Simulation summary

hexagonal GaN, defect pair of calcium incorporated on the gallium sublattice and fluorine incorporated on the nitrogen sublattice (Ca_Ga–F_N), charge +1, atom: N with 3 Ga at 1.89 to 1.90 Å and 1 Ca at 2.21 Å, 2.2 Å from the defect by DFT-r2SCAN → Bader charge of N (ground state) -1.67 e, change in the Bader charge of N (from the perfect crystal) -0.06 e
bare (100) face of TiN, surface N atom (bonded to 5 Ti, and to B of the adsorbate; level with the adsorbate-free surface's top heavy atom) beside the adsorbed product of the step BCl3 → BCl2* + Cl*, coverage 0.86 per nm² by r²SCAN on r²SCAN+rVV10 geometries (remark: the product may have lower forms) → Bader charge of N (ground state) -2.01 e, Bader charge of N (with the core hole, counting its charge) -1.63 e
p(2×2) asymmetric-dimer reconstruction of clean Si(100), N atom (bonded to H, C and Si, and to Si of the surface) of intact adsorbed SiH2(NHtBu)2, coverage 0.42 per nm² by r²SCAN on r²SCAN+rVV10 geometries (remark: at best metastable, as a reacted form is lower) → Bader charge of N (ground state) -1.66 e, Bader charge of N (with the core hole, counting its charge) -1.47 e, adsorbate's gain of Bader electrons with the core hole (which overstates the charge transfer) 0.29
wurtzite AlN (space group P6_3mc), defect pair of calcium incorporated on the aluminum sublattice and sulfur incorporated on the nitrogen sublattice (Ca_Al–S_N), charge 0 by DFT-r2SCAN → Bader charge of N (mean over 3 atoms 2.6 Å from the defect's centre) -2.30 e, Bader charge of Al (mean over 3 atoms 2.8 Å from the defect's centre) 2.38 e, Bader charge of N (one atom 3.8 Å from the defect's centre) -2.38 e, Bader charge of Al (mean over 3 atoms 3.8 Å from the defect's centre) 2.39 e, Bader charge of N (mean over 3 atoms 4.1 Å from the defect's centre) -2.39 e, Bader charge of Al (one atom 4.2 Å from the defect's centre) 2.40 e